With GGA-PBEsol, we obtain for ordered W<sub>0.5</sub>Mo<sub>0.5</sub>(100) surface (Cmmm, No. 65) (thickness t = 7.9 Å) an average nearest-neighbor distance ⟨d<sub>NN</sub>⟩ of 2.640 angstrom, a film thickness (nucleus to nucleus) of 6.011 angstrom and a minimum distance between any two atoms of 2.614 angstrom. With GGA-PBEsol, we obtain for ordered Sc<sub>0.5</sub>Ga<sub>0.5</sub>N(001) surface (Fd-3m, No. 227) (thickness t = 8.7 Å) an average nearest-neighbor distance ⟨d<sub>NN</sub>⟩ of 2.129 angstrom, a film thickness (nucleus to nucleus) of 6.601 angstrom and a minimum distance between any two atoms of 2.069 angstrom. Calculations on NiPtGeSi(010) surface (P2<sub>1</sub>/m, No. 11) (thickness t = 5.3 Å) with r²SCAN (remark: doubtful: the cell's symmetry or starting geometry may have kept it from a lower structure) yield an average nearest-neighbor distance ⟨d<sub>NN</sub>⟩ of 2.308 angstrom, a film thickness (nucleus to nucleus) of 3.689 angstrom and a minimum distance between any two atoms of 2.222 angstrom. With GGA-PBEsol, we obtain for AuScGe(11-20) surface (P6<sub>3</sub>mc, No. 186) (thickness t = 4.3 Å) an average nearest-neighbor distance ⟨d<sub>NN</sub>⟩ of 2.679 angstrom, a film thickness (nucleus to nucleus) of 2.545 angstrom and a minimum distance between any two atoms of 2.633 angstrom.